First-principles data

the reaction Si2H6* → SiH3SiH2* + H* on Ru(0001) precovered with 5.9 Cl per nm², 1.02 nm² cell
functional: harmonic transition-state theory on rev-vdW-DF2
remark: this method missed its lab check on clean surfaces' barriers; an adsorbate has partly split
log₁₀(k_−1/s⁻¹), reverse step, per site with θ = 1 for each reacting adsorbate, T = 300 °C: 7.8

silicon, S–C defect pair (S_{Si}–C_{Si}), net spin 1 μB at charge +1 and 0 μB at charge 0
functional: r2SCAN
remark: such values missed their lab check
Franck–Condon relaxation energy in charge state +1 after a vertical transition from charge state 0: 0.08 eV
Huang–Rhys factor in charge state +1, starting from the geometry of charge state 0: 2.2
1D effective phonon energy ħΩ, charge +1, +1/0 CCD: 35 meV
Franck–Condon relaxation energy in charge state 0 after a vertical transition from charge state +1: 0.08 eV
Huang–Rhys factor in charge state 0, starting from the geometry of charge state +1: 2.2
1D effective phonon energy ħΩ, charge 0, +1/0 CCD: 37 meV

copper [Fm-3m], pair of substitutional Ag and S atoms on the Cu sublattice, 108-site supercell
functional: RPBE on rescaled r2SCAN geometries
remark: not checked against measurements; only an order of magnitude, with no vibrational entropy
common logarithm of the equilibrium pair formation constant at 100 °C (pairs over the product of unbound solutes, each normalised per host atom, at infinite dilution): 2.0
common logarithm of the equilibrium pair formation constant at 400 °C (pairs over the product of unbound solutes, each normalised per host atom, at infinite dilution): 1.8

missing O atom with Se added, near the boundary of amorphous Al2O3 on amorphous InGaZnO4, 0.2 Å into the amorphous InGaZnO4 from interface 1
functional: HSE06
remark: one site in one model; the glass itself may hold the carrier; the passivant doesn't stay bonded at the defect; includes a wider rearrangement of the stack; its depth differs with its charge; this method missed its lab check
+4/+2 CTL referenced to the VBM of amorphous InGaZnO4: 2.28 eV

GeSe2 (amorphous), reaction Ge-Se + H2S → Ge-SH + H-Se of one molecule with one Ge-Se bond, at one 2.38 Å bond picked for a low product, with the attacked Ge bonded to 4 Se, and the leaving Se to 2 Ge at an angle of 81° to the bond
functional: rev-vdW-DF2 on r2SCAN+rVV10 geometries
remark: the same calculation in r2SCAN+rVV10 missed its lab check on reaction energies; a learned potential made the glass
ΔrE relative to the infinitely separated molecule and glass, negative if exoergic: -0.13 eV

titanium monosilicide [Pnma], I diffusing interstitially, at rest I takes a site of Si and pushes that atom out, in the fastest direction, along [100], under 1 bar each of HI and H2, as if the solution stayed dilute and no compound formed
functional: r2SCAN+rVV10 + harmonic transition-state theory on rescaled r2SCAN geometries and vibrations
remark: not checked against measurements; the lowest interstitial has a host atom off its site, which may take a high barrier to reach; in the undisturbed crystal it would dissolve less, bind to vacancies much more strongly and perhaps move faster; the small cell strains the interstitial, raising its energy; the small cell strains the saddle, raising its energy; one saddle of the network is mostly a move of host atoms, with an assumed prefactor
log10 permeability in atoms/(m·s) at 100 °C: -122.1
log10 permeability in atoms/(m·s) at 400 °C: -60.1
log10 permeability in atoms/(m·s) at 800 °C: -31.3

Aurivillius-phase strontium bismuth tantalate [Cmc2_1], substitutional Sn on the Ta site (Sn_{Ta}), with the pure elements as reservoirs
functional: HSE06
remark: a hybrid suits this metal reservoir poorly; not checked against measurements
formation energy ΔEf with the Fermi level at the center of the bandgap: 5.76 eV
lowest-formation-energy charge state at midgap: -1 e
formation energy (charge -1, Fermi level at VBM): 7.64 eV

amorphous 10:1:1 indium-gallium-zinc oxide, 9 non-hydroxyl O atoms (those within 4 Å of the defect) at interstitial H (charge -1; as a hydroxyl; nearest metals In at 2.3 Å, Zn at 2.4 Å, In at 2.5 Å, In at 2.7 Å and In at 2.9 Å)
functional: r2SCAN
remark: not checked against measurements; a learned potential made the glass; it may ionize in a larger cell; metals trap two of the electrons, and in HSE06 such forms are almost never as stable as charge +1; includes a lasting rearrangement of the glass; without the cell's charged background, about 0.2 eV higher per unit of positive charge
initial-state contribution to the mean oxygen 1s binding-energy shift from the same atoms in the absence of the defect: -0.06 eV

reaction Rh(MeCp)(chd)(g) + 12 H2O(g) → Rh(s) + C6H6(g) + 6 CO2(g) + 33/2 H2(g), chd: 1,3-cyclohexadiene
functional: ωB97M(2) with measured sublimation enthalpies
remark: the same calculation in ωB97M-V missed its lab check
298 K reaction enthalpy: 4.57 eV

Al7BN8 [Cm], substitutional Re on the Al site (Re_{Al}), an ordered alloy, on the 4b site with 4 N neighbours at a mean 1.90 Å
functional: HSE06
most positive stable charge state: 4 e

protolysis of Ti(CH3CH(CH3)O)4 by HCOOH in the gas phase, giving Ti(CH3CH(CH3)O)3(HCOO) and CH3CH(CH3)OH
functional: r2SCAN-D4//ωB97X-D3(BJ)
remark: the same calculation in ωB97M-V missed its lab check on transition metals' reaction enthalpies
molar reaction enthalpy ΔrH at T = 298 K: -9.0 kJ mol⁻¹

Mo [Im-3m], B-H pair (interstitial B and interstitial H), 108-site supercell, 1.91 Å apart, sharing 3 host neighbours, B beside 6 Mo, H beside 4 Mo
functional: r2SCAN
remark: not checked against measurements
pair binding energy (positive when binding is favorable): -0.164 eV

amorphous In-Ga-Zn oxide (In:Ga:Zn = 2:3:1), In atom (bonded to 5 O; 3.19 Å from the defect) at an O vacancy (charge +2; the missing O was bonded to 2 In, 1 Ga and 1 Zn; nearest metals In at 2.1 Å, Ga at 2.2 Å, In at 2.3 Å, Zn at 2.6 Å and In at 3.2 Å)
functional: r2SCAN
remark: not checked against measurements; a learned potential made the glass; without the cell's charged background, about 0.2 eV higher per unit of positive charge; with the core hole its sign may differ
In 1s binding energy shift in the initial-state approximation, relative to the In mean in the pristine film: 0.59 eV
defect-induced initial-state shift in the In 1s binding energy of the same atom: 0.20 eV

hydroxylated monoclinic HfO2(-111), with 2.3 terminal OH, 2.3 bridging OH and 2.3 H2O per nm², C atom (in C4H12NSi; bonded to 3 H and C; one of 2 alike) of the adsorbed product of the step O-H* + SiH2(NEt2)2 → O-SiH2(NEt2)* + HNEt2, coverage 0.76 per nm²
functional: r2SCAN ΔSCF on r2SCAN+rVV10 geometries
remark: not checked against measurements; the product may have lower forms
core-level C 1s binding-energy shift relative to C bonded to 3 H and C in gaseous SiH2(NEt2)2: -0.44 eV
initial-state part of the C 1s shift (relative to C bonded to 3 H and C in gaseous SiH2(NEt2)2): 0.38 eV
final-state (screening) part of the C 1s shift (relative to C bonded to 3 H and C in gaseous SiH2(NEt2)2): -0.82 eV

non-crystalline Ga-Zn oxide of metal composition Ga:Zn = 2:1, Ga atom (neighbours O at 1.83, 1.88 and 1.90 Å; H at 1.56 Å; nearest metal Ga at 3.00 Å; 1.56 Å from the defect) at interstitial H (charge -1; as H on metal; nearest metals Ga at 1.6 Å, Ga at 2.7 Å, Zn at 3.0 Å, Zn at 3.0 Å and Ga at 3.1 Å)
functional: r2SCAN
remark: not checked against measurements; a learned potential made the glass; usually not the lowest form at this charge; without the cell's charged background, about 0.2 eV higher per unit of positive charge; with the core hole its sign may differ
Ga 1s binding energy shift in the initial-state approximation, relative to the Ga mean in the pristine film: -0.40 eV
defect-induced initial-state shift in the Ga 1s binding energy of the same atom: -0.18 eV

β-Si3N4(0001) with 6.0 NH2 and 6.0 NH per nm², band of the C-H stretch of CH3 bonded to N (mixed with the symmetric C-H stretch of CH3 bonded to N; the lower in wavenumber of 2 such; one mode per cell) at the reacting site before the step N-Hf(NH2)(NMe2)2* + NH3 → N-Hf(NH2)2(NMe2)* + HNMe2 (earlier: Hf(NMe2)4 binds at N-H and loses NMe2 as HNMe2, then NH3 replaces the grafted group's NMe2 with NH2, releasing HNMe2), 1.5 nm² cell
functional: PBEsol
remark: not checked against measurements
IIR per cell (E ⊥ surface): 53 km/mol